According to HISS, Nb2W5 (space group #166) has a calculated band gap of 0.00 eV. At the HSE06 level, KLaO2 (space group #160) shows a calculated smallest direct gap of 5.545 eV. At the SevenNet-0 (machine-learned potential) level, LaCu2InO4 (space group #164) (biaxially strained by +3% in the (0001) plane, cell otherwise fixed) shows an energy relative to the unstrained cell of 16.70 meV/atom and a mean in-plane stress, positive in tension of 5.066 GPa. At the r²SCAN+rVV10 level, NaLi5Cl3Br3 (space group P1) shows an energy of mixing from Li2ClBr and Na2ClBr in the P-4m2 structure of 4.648 meV/atom. At the PBEsol level, PdAgO2 (space group #47) (remark: without LO-TO splitting) shows a highest zone-center phonon frequency of 544 cm-1. According to PBEsol, MgZr3Au2NiAl2 (space group #38) has a bulk modulus of 133 GPa. At the r²SCAN level, MoW2N6 (space group C222) (at 0.5 GPa) shows a lattice constant a of 5.798 Å, a lattice constant b of 10.02 Å, a lattice constant c of 6.377 Å, a density of 4.911 g/cm³, a mean distance to the nearest neighbour of 1.837 Å and a shortest distance from Mo to its first shell of neighbours of 1.833 Å. According to r²SCAN, Li2SnGeSe3S (space group #8) (biaxial ε∥ = -1.6%, (100) plane) has a lowest optical phonon at the zone centre (negative if imaginary) of 56.80 cm⁻¹, a mean electronic relative permittivity of 7.348 and a long-wavelength refractive index (mean over directions) of 2.711.